{"formula": "orthorhombic W₂MoSi₆", "sg": "C222", "case": "(001)-plane biaxial strain: +2%, cell clamped out of plane", "xc": "PET-OMat-S (machine-learned potential)", "remark": "without LO-TO splitting", "highest zone-center phonon frequency [cm-1]": 397}
{"formula": "tetragonal Pb₃S₂Se", "sg": "I4/mmm", "case": "-0.5% (001) biaxial strain", "xc": "DFT-PBEsol", "lattice constant a [Å]": 4.204, "lattice constant c [Å]": 17.92, "density [g/cm³]": 8.018, "mean distance to the nearest neighbour [Å]": 2.945, "shortest distance from Se to its first shell of neighbours [Å]": 2.973, "longest distance from Se to its first shell of neighbours [Å]": 3.044}
{"formula": "Ti3SiO8", "sg": "C2/m", "case": "-0.8% biaxial strain in the (001) plane", "xc": "GFN1-xTB (tight binding)", "volume [Å³/atom]": 8.8}
{"formula": "orthorhombic K₄Ag₂AsBi", "sg": "Amm2", "case": "+3% (001) biaxial strain", "xc": "DFT-PBEsol", "remark": "without LO-TO splitting", "highest zone-center phonon frequency [cm-1]": 214}
{"formula": "tetragonal NiCuAl₂", "sg": "P4/mmm", "xc": "DFT-PBEsol", "density of states within about 0.2 eV of the Fermi level [states/eV per atom]": 0.226, "mean Fermi velocity [10⁵ m/s]": 9.408, "shear modulus (Hill average) [GPa]": 68.19, "Young's modulus (Hill average) [GPa]": 178.2, "elastic constant C11 [GPa]": 280.4, "elastic constant C12 [GPa]": 46.15}
{"formula": "rhombohedral BiSbTe₃", "sg": "R3m", "xc": "PBE+D3(BJ)", "bulk modulus [GPa]": 39}
{"formula": "orthorhombic Ba₂SrTi₃O₉", "sg": "Cmmm", "xc": "rigid-ion Morse (force field)", "volume [Å³/atom]": 12.6}
{"formula": "orthorhombic Al₃PAs₂", "sg": "Cmc2₁", "case": "+1.5% [010] uniaxial strain", "xc": "DFT-PBEsol", "static dielectric constant": 11.4}